Simulation summary

Formula	Case	Functional	Remark	Result
dissociation step SiH3N(CH3)2(a) → N(CH3)2(a) + SiH3(a) on the Si-terminated C49-TiSi2(021) slab (bulk cell with a < c < b)	-	r²SCAN+rVV10//rev-vdW-DF2	the same calculation in rev-vdW-DF2 missed its lab check; the surface itself rearranges; the barrier may be too low, as DFT didn't follow the whole path	ETS − EIS, with the adsorbed reactant as initial state 0.58 eV; apparent activation energy relative to the gas-phase reactant -0.79 eV
reaction MoO2(acac)2(g) + 2 N2H4(g) → Mo(s) + 4 HCN(g) + 6 CO(g) + 9 H2(g)	acac: acetylacetonate	rev-vdW-DF2	this method missed its lab check, putting depositions too far uphill	reaction energy without zero-point or thermal corrections 15.29 eV; reaction free energy at 200 °C with each gas at 1 bar 1.89 eV; reaction free energy at 300 °C with each gas at 1 bar -0.37 eV; reaction free energy at 400 °C with each gas at 1 bar -2.64 eV
RuCl2(CO)(g) dissociating to RuCl2(g) and CO(g)	-	r²SCAN-D4//ωB97X-D3(BJ)	not checked against measurements	bond dissociation energy D_0 1.70 eV
amorphous InGaZnO4 (cooled at 3 K/ps)	O atom (bonded to 2 In, 1 Ga and 1 Zn; 3.48 Å from the defect) at an O vacancy holding one H (charge +1; as H on metal; the missing O was bonded to 2 Ga and 1 Zn; nearest metals Ga at 1.8 Å, Ga at 2.0 Å, Zn at 2.7 Å, Zn at 2.9 Å and Zn at 3.2 Å)	LAK on r²SCAN geometries	such values missed their lab check; a learned potential made the glass; the sign means little, as η is near 1	C_Q(¹⁷O) -2.09 MHz
diamond cubic silicon	pair made of interstitial C and interstitial H, charge +1, Cs symmetry, atom: the defect's C, with 1 H and 3 Si as neighbours	DFT-r2SCAN	-	Einstein frequency along the stiffest axis (all other atoms fixed) 908 cm-1; single-atom vibrational frequency along the axis of intermediate stiffness with all other atoms frozen 729 cm-1; lowest principal Einstein frequency of the atom with the rest of the lattice held fixed 692 cm-1
rutile TiO2 with 2 Al_Ti and 2 Li_i per 8-f.u. cell	lowest arrangement found, stress-free, space group C2, the ideal rutile cell's axes a ≤ b	DFT (LDA)	the same calculation in r2SCAN+rVV10 missed its lab check; undoped rutile TiO2 comes out much too soft	soft-mode frequency ωs in the a direction 214 cm-1; soft-mode frequency (E ∥ b) 224 cm-1; soft TO mode frequency for E ∥ c 167 cm-1; soft-mode fraction of the ionic dielectric constant along a 0.39; relative contribution of the soft mode to the lattice dielectric constant along b 0.46; Δε_soft/ε_ion along c 0.33
Co(Me-amd)2 adsorbed on Al/Co-terminated CoAl(110)	Me-amd: N,N'-dimethylacetamidinate	rev-vdW-DF2	this method missed its lab check	chemisorption or physisorption energy (negative if bound) -3.69 eV; E_f (vs. Co(s), CH4(g), NH3(g), H2(g)) 6.95 eV
substitutional Sn at the Mo site 5.0 Å below the Si-terminated (112) surface of tetragonal MoSi2	-	rev-vdW-DF2	-	h_Sn above the clean-surface top atomic plane -4.86 Å; off-center displacement of Sn 0.18 Å; nearest-neighbor Sn–Si distance 2.73 Å; nearest-neighbor Sn–Mo distance 3.09 Å; AIM atomic charge q_Sn 0.29 e; largest atomic displacement in the host lattice 0.46 Å